1. CuAu-ordered AlGaN2: r2SCAN (remark: doubtful: it includes the strain energy of another functional's geometry) mixing energy relative to GaN and AlN in the F-43m structure -0.061 meV/atom
2. Al3Ga5N8 (space group I-4m2): r2SCAN mixing energy relative to GaN and AlN in the F-43m structure 1.544 meV/atom